Computed values

At the r2SCAN+D3(BJ) level, ordered ZrSe0.5S1.5 in Pm, monoclinic shows a volume per atom of 23.5 Å³ per atom.
At the DFT (PBEsol) level, BaAcO2I in I4mm, tetragonal shows a volume per atom of 26.2 Å³ per atom.
At the DFT (PBEsol) level, KClF6 in R-3, rhombohedral shows a volume per atom of 14.4 Å³ per atom.
At the MS-B86bl level, LiCdInTe2Se in P1, triclinic (remark: doubtful: the cell isn't fully relaxed) shows a volume per atom of 32.4 Å³ per atom.